Computed values

4H-silicon carbide in P6_3mc, gallium substitutional on silicon, 4H polytype, charge -1, on the Si site with 4 C at 1.89 to 1.90 Å, atom: Si with 4 C at 1.84 to 1.90 Å, 3.1 Å from the defect by r2SCAN => Bader charge of Si (ground state) 2.77 e, change in the Bader charge of Si (from the perfect crystal) 0.01 e
amorphous InGaZnO4 (cooled at 3 K/ps), O atom (bonded to 2 In, 1 Ga and 1 Zn at 1.85 to 2.51 Å), defect-free, quenched sample 3 by LAK on r²SCAN geometries (remark: such values missed their lab check; a learned potential made the glass; the sign means little, as η is near 1) => quadrupole coupling C_Q of ¹⁷O -3.61 MHz
the gas-phase reaction SiMe3(O2CH) → SiMe3 + O2CH by a collision-limit estimate on ωB97M-V//PBE0-D3(BJ) (remark: not checked against measurements) => log10 of an upper bound on the high-pressure rate constant in s⁻¹ (200 °C) -39.6, log10 of an upper bound on the high-pressure rate constant in s⁻¹ (300 °C) -29.4, log10 of an upper bound on the high-pressure rate constant in s⁻¹ (400 °C) -22.2
gaseous BMe3(SMe2) by PBE0-D3(BJ) => dipole moment 4.07 D, HOMO energy -7.43 eV, computed HOMO-LUMO gap 7.07 eV, zero-point energy 505.2 kJ/mol, standard entropy at 298 K 425 J/(mol K), harmonic wavenumber of the strongest infrared band 3084 cm-1
dissociation of adsorbed H2 into 2 H adatoms on Ru(0001) with C2H5 preadsorbed at 5.9 nm⁻², 1.02 nm² cell by harmonic transition-state theory on rev-vdW-DF2 (remark: this method missed its lab check on clean surfaces' barriers; a stray imaginary mode, so a lower structure may lie near; an adsorbed state may be short-lived; getting through the layer probably has a higher barrier; no saddle, as the path falls straight to the products) => log10 of the forward rate constant in s⁻¹ (200 °C) 11.6, log10 of the forward rate constant in s⁻¹ (300 °C) 11.4, log10 of the forward rate constant in s⁻¹ (400 °C) 11.2
nonpolar o-phase (Pbcn) ZrO2 (100) film with 6 layers of metal ions and vacuum on both sides, indexed on a 5.0 × 5.6 × 5.2 Å cell, with 2 H2O taken up on each face per 29 Å² cell by one-shot HSE06 on r²SCAN+rVV10 orbitals and geometries (remark: the same calculation in r2SCAN+rVV10 missed its lab check; the Pbcn crystal isn't quite a minimum) => surface energy (mean of both faces, relative to the crystal and free H2O at 0 K) 0.03 J/m², energy change from the bare film (per H2O taken up, negative if favorable) -1.848 eV
amorphous indium gallium zinc oxide with an atomic ratio of In:Ga:Zn = 3:1:1, In atom (bonded to 5 O; 3.53 Å from the defect) at interstitial H (charge +1; as a hydroxyl; nearest metals Ga at 2.5 Å, Zn at 2.6 Å, In at 2.7 Å, In at 2.9 Å and In at 3.1 Å) by r2SCAN (remark: such values missed their lab check, which had only other elements; a learned potential made the glass) => quadrupole coupling C_Q of ¹¹⁵In -282 MHz, field-gradient asymmetry η 0.30
α-aluminum oxide, carbon substitutional on aluminum, charge 0, spin 1/2, about C3 symmetry, nucleus: Al with 6 O at 1.76 to 2.19 Å, 2.95 Å from the atom with the most spin, mean of 3 alike by r²SCAN on HSE06 geometries (remark: the isotropic part lacks core polarization) => isotropic ²⁷Al hyperfine coupling a 8.95 MHz, axial ²⁷Al hyperfine coupling b (A∥ = a + 2b) 1.22 MHz
elementary step Al(CH3)2BrCl* + TiBr3* → Ti(CH3)Br3* + Al(CH3)BrCl* on the Al-terminated (110) surface of γ-TiAl by harmonic transition-state theory on rev-vdW-DF2 (remark: this method missed its lab check on barriers; only an estimate, as no saddle converged; further bonds break past the saddle) => log10 of the forward rate constant in s⁻¹ (200 °C, per site at unit coverages) 3.4, log10 of the forward rate constant in s⁻¹ (300 °C, per site at unit coverages) 4.8, log10 of the forward rate constant in s⁻¹ (400 °C, per site at unit coverages) 5.8, log10 of the backward rate constant in s⁻¹ (300 °C, per site at unit coverages) 1.4
gas-phase reaction AlH(CH3)2 → AlH(CH2) + CH4 by ωB97M-V//PBE0-D3(BJ) (remark: this method missed its lab check on main-group barriers) => activation enthalpy at 298 K (one step) 324.9 kJ/mol
one additional O atom incorporated in an amorphous Ti35Al15N50 matrix, in one cell, at the highest saddle of the easiest endless path, with nearby atoms Ti 1.80, Ti 1.94, N 2.41 Å away, without zero-point energy by RPBE on rescaled r²SCAN geometries (remark: not checked against measurements; for H in metallic glasses such barriers are mostly above the measured ones; a learned potential made the glass) => activation energy of permeation (per atom, from triplet O2 gas) -1.27 eV
HfF4 (100) with one HfF4 unit added, ligand transfer F* + SiHCl(CH3)2 → Cl* + SiHF(CH3)2, which hands Cl to the added Hf atom (originally bonded to 6 F), 1.52 nm² cell by r²SCAN+rVV10 => Bader charge of the reacting Hf atom at the transition state 2.86 e, Bader charge of the reacting F atom at the transition state -0.81 e, Bader charge of the reacting Si atom at the transition state 2.90 e, Bader charge of the reacting Cl atom at the transition state -0.66 e